Crystal; System; Functional; Remark; C44 [GPa]; C55 [GPa]; C66 [GPa]
Mg-substituted polar orthorhombic Hf0.5Zr0.5O2 with Mg on 3.12% of cation sites, having compensating vacancies on 1.56% and uncompensated vacancies on 3.12% of its O sites; fully relaxed (zero stress), one Zr16Hf15MgO61 SQS realization, single ferroelectric domain, Voigt axes 1 ∥ long lattice vector and 3 ∥ P counted from fluorite; GGA-PBEsol; not checked against measurements; 73; 75; 110
charge-compensated La/Gd co-doped polar orthorhombic Hf0.5Zr0.5O2 (Pca2_1) with La on 3.12% and Gd on 3.12% of cation sites and vacancies on 1.56% of O sites; fully relaxed (zero stress), one Hf15Zr15LaGdO63 SQS realization, single ferroelectric domain, Voigt axes 1 ∥ long lattice vector and 3 ∥ P counted from fluorite; GGA-PBEsol; not checked against measurements; 81; 79; 112
Pca2₁ HfO2 with 6.25% Sc on cation sites, compensated by vacancies on 1.56% of O sites; fully relaxed (zero stress), one Hf30Sc2O63 SQS realization, single ferroelectric domain, Voigt axes 1 ∥ long lattice vector and 3 ∥ P counted from fluorite; LDA; not checked against measurements; 89; 94; 131
Pca21-phase ZrO2 with silicon on 6.25% of its cation sites and charge-uncompensated vacancies on 1.56% of its O sites; fully relaxed (zero stress), one Zr30Si2O63 SQS realization, single ferroelectric domain, Voigt axes 1 ∥ long lattice vector and 3 ∥ P counted from fluorite; LDA; not checked against measurements; 77; 61; 101
Pca2₁ HfO2 with 3.12% Ba on cation sites, compensated by vacancies on 1.56% of O sites; (111) film, +1% biaxial strain, Hf31BaO63 SQS cell, single domain, axis 1 = long axis, axis 3 ∥ P (fluorite reference); r2SCAN+rVV10; not checked against measurements; 92; 84; 120
Pca21-phase HfO2 with tin on 3.12% of its cation sites and charge-uncompensated vacancies on 3.12% of its O sites; fully relaxed (zero stress), one Hf31SnO62 SQS realization, single ferroelectric domain, Voigt axes 1 ∥ long lattice vector and 3 ∥ P counted from fluorite; r2SCAN+rVV10; not checked against measurements; 93; 93; 124
polar orthorhombic (Pca21) ZrO2 with N on 3.12% of the anion sites and H on 3.12% of the anion sites; unstressed Zr32O60N2H2 supercell, single-domain, long axis labelled 1, positive 3 along the polarization relative to the fluorite parent phase; r²SCAN; not checked against measurements; 81; 81; 114
Pca2₁ Hf0.5Zr0.5O2 with 3.12% Mg on cation sites, compensated by vacancies on 1.56% of O sites; (111) film, -2% biaxial strain, Zr16Hf15MgO63 SQS cell, single domain, axis 1 = long axis, axis 3 ∥ P (fluorite reference); GGA-PBEsol; not checked against measurements; 83; 87; 122